Simulation summary

With PBE0-D3(BJ), we obtain for gaseous SnCl4(OMe2) a total dipole moment of 5.02 D, an energy of the highest occupied molecular orbital of -8.88 eV, a calculated HOMO-LUMO energy gap of 6.03 eV, a ZPE correction to the electronic energy of 228.9 kJ mol⁻¹, a S°(298 K) of 483 J/(mol K) and a calculated harmonic wavenumber of the strongest IR absorption band of 390 cm^-1.
Calculations on a free pair of neutral argon and ruthenium atoms (lowest state found, a positive value means Ru is the positive end of the dipole) with scalar-relativistic r²SCAN yield a dipole moment at a separation of 3.25 Å of -0.74 D.
Calculations on a free pair of neutral copper and technetium atoms (lowest state found, a positive value means Tc is the positive end of the dipole) with scalar-relativistic r²SCAN yield a dipole moment at a separation of 1.3 Å of 2.98 D, a dipole moment at a separation of 1.4 Å of 2.91 D, a dipole moment at a separation of 1.5 Å of 1.44 D, a dipole moment at a separation of 1.6 Å of 1.84 D, a dipole moment at a separation of 1.8 Å of 1.50 D and a dipole moment at a separation of 2 Å of 1.29 D.
Calculations on gaseous Ti(OiPr)4 with PBE0-D3(BJ) yield a total dipole moment of 1.73 D, an energy of the highest occupied molecular orbital of -7.33 eV, a calculated HOMO-LUMO energy gap of 6.83 eV, a ZPE correction to the electronic energy of 1031.8 kJ mol⁻¹, a S°(298 K) of 687 J/(mol K) and a calculated harmonic wavenumber of the strongest IR absorption band of 1175 cm^-1.
Calculations on gaseous SeMe(NMe2) with PBE0-D3(BJ) yield a total dipole moment of 1.78 D, an energy of the highest occupied molecular orbital of -6.19 eV, a calculated HOMO-LUMO energy gap of 5.88 eV, a ZPE correction to the electronic energy of 313.5 kJ mol⁻¹, a S°(298 K) of 356 J/(mol K) and a calculated harmonic wavenumber of the strongest IR absorption band of 2970 cm^-1.
With ωB97M-V without VV10//ωB97X-D3(BJ), we obtain for gaseous ReO3 (name: rhenium trioxide) a permanent electric dipole moment of 1.84 D.
Calculations on gaseous SiCpF (name: (cyclopentadienyl)fluorosilicon) with ωB97M-V without VV10//ωB97X-D3(BJ) yield a permanent electric dipole moment of 1.35 D.
Calculations on gaseous CH3Cl (name: chloromethane) with ωB97M-V without VV10//ωB97X-D3(BJ) yield a permanent electric dipole moment of 1.89 D and an isotropic static electronic polarizability of 4.44 Å³.
Calculations on gaseous CH2ClCH2Cl (name: 1,2-dichloroethane) with ωB97M-V without VV10//ωB97X-D3(BJ) yield a permanent electric dipole moment of 0.00 D and an isotropic static electronic polarizability of 8.40 Å³.
With PBE0-D3(BJ), we obtain for gaseous GeMe3Br a total dipole moment of 2.99 D, an energy of the highest occupied molecular orbital of -7.69 eV, a calculated HOMO-LUMO energy gap of 7.28 eV, a ZPE correction to the electronic energy of 291.5 kJ mol⁻¹, a S°(298 K) of 392 J/(mol K) and a calculated harmonic wavenumber of the strongest IR absorption band of 850 cm^-1.
With ωB97M-V without VV10//ωB97X-D3(BJ), we obtain for gaseous La(NH2)2 (name: diamidolanthanum) a permanent electric dipole moment of 0.21 D.
With ωB97M-V without VV10//ωB97X-D3(BJ), we obtain for gaseous Mo(CO)(NO) (name: carbonyl(nitrosyl)molybdenum) (remark: a ground state's spin is unsure) a permanent electric dipole moment of 5.94 D.
Calculations on gaseous SnH2Me (name: dihydrido(methyl)tin) with ωB97M-V without VV10//ωB97X-D3(BJ) yield a permanent electric dipole moment of 0.80 D.
Calculations on gaseous [Sc(iBu)3]2 with PBE0-D3(BJ) yield a total dipole moment of 0.02 D, an energy of the highest occupied molecular orbital of -5.95 eV, a calculated HOMO-LUMO energy gap of 5.32 eV, a ZPE correction to the electronic energy of 1890.1 kJ mol⁻¹, a S°(298 K) of 973 J/(mol K) and a calculated harmonic wavenumber of the strongest IR absorption band of 3111 cm^-1.
Calculations on gaseous ZnC14H24N2S4, the monomer of Zn2(C7H12NS2)4 (C7H12NS2 has SMILES CC1CCN(C(=S)[S-])CC1) (from the crystal with space group P-1, 1 formula unit per primitive cell) with rev-vdW-DF2 yield a dipole moment magnitude of 0.89 D.
With ωB97X-D3(BJ), we obtain for gaseous Ir(C2H5)(acac)I(CO) (acac: acetylacetonate) a magnitude of the dipole moment of 6.50 D.
With ωB97M-V without VV10//ωB97X-D3(BJ), we obtain for gaseous AlH2Me (name: dihydrido(methyl)aluminium) a permanent electric dipole moment of 0.72 D.
Calculations on a free pair of neutral neon and gold atoms (lowest state found, a positive value means Au is the positive end of the dipole) with scalar-relativistic r²SCAN yield a dipole moment at a separation of 2 Å of -1.79 D, a dipole moment at a separation of 2.2 Å of -1.27 D, a dipole moment at a separation of 2.4 Å of -0.87 D, a dipole moment at a separation of 2.6 Å of -0.57 D and a dipole moment at a separation of 2.8 Å of -0.36 D.
Calculations on gaseous SiMe3(OPh) with PBE0-D3(BJ) yield a total dipole moment of 1.27 D, an energy of the highest occupied molecular orbital of -6.68 eV, a calculated HOMO-LUMO energy gap of 6.42 eV, a ZPE correction to the electronic energy of 541.8 kJ mol⁻¹, a S°(298 K) of 463 J/(mol K) and a calculated harmonic wavenumber of the strongest IR absorption band of 1301 cm^-1.
Calculations on gaseous RuI2(CO)4 (name: tetracarbonyldiiodoruthenium) with ωB97M-V without VV10//ωB97X-D3(BJ) yield a permanent electric dipole moment of 4.69 D.
With scalar-relativistic r²SCAN, we obtain for an isolated pair of neutral Ne and Sb atoms (lowest electronic state found, positive if the Sb end is positive) a dipole moment at a separation of 1.8 Å of -2.30 D, a dipole moment at a separation of 2 Å of -2.06 D, a dipole moment at a separation of 2.2 Å of -1.57 D, a dipole moment at a separation of 2.4 Å of -1.12 D, a dipole moment at a separation of 2.6 Å of -0.78 D and a dipole moment at a separation of 2.8 Å of -0.52 D.
With PBE0-D3(BJ), we obtain for gaseous TaCl4(OAc) a total dipole moment of 3.40 D, an energy of the highest occupied molecular orbital of -8.89 eV, a calculated HOMO-LUMO energy gap of 5.48 eV, a ZPE correction to the electronic energy of 149.7 kJ mol⁻¹, a S°(298 K) of 475 J/(mol K) and a calculated harmonic wavenumber of the strongest IR absorption band of 1558 cm^-1.
With PBE0-D3(BJ), we obtain for gaseous TiF4(NMe3) a total dipole moment of 5.26 D, an energy of the highest occupied molecular orbital of -8.53 eV, a calculated HOMO-LUMO energy gap of 6.33 eV, a ZPE correction to the electronic energy of 350.4 kJ mol⁻¹, a S°(298 K) of 430 J/(mol K) and a calculated harmonic wavenumber of the strongest IR absorption band of 754 cm^-1.
With ωB97M-V without VV10//ωB97X-D3(BJ), we obtain for gaseous ZrF2Cl (name: chlorodifluorozirconium) a permanent electric dipole moment of 0.35 D.